Calculations on a polar o-phase (Pca21) HfO$_{2}$ (011) film with 6 layers of metal ions and vacuum on both sides (P$_{s}$ along c, 1 × (OH⁻ on the + face, H⁺ on the − face) adsorbed per cell of area 37 Å²) with PBEsol on r2SCAN+rVV10 geometries (remark: not checked against measurements; sensitive to the arrangement of H) yield a vacuum level (VL) offset of the +P face with respect to the −P face of 1.05 eV.

Calculations on a polar o-phase (Pca21) Hf$_{0.5}$Zr$_{0.5}$O$_{2}$ (011) film with 4 layers of metal ions and vacuum on both sides (adsorbed OH⁻/H⁺ pairs at 1 per 37 Å² (anion on the positive face, cation on the negative), alternately stacked Hf and Zr planes, polar direction parallel to c) with PBEsol on r2SCAN+rVV10 geometries (remark: not checked against measurements; sensitive to the arrangement of H) yield a vacuum level (VL) offset of the +P face with respect to the −P face of 1.01 eV.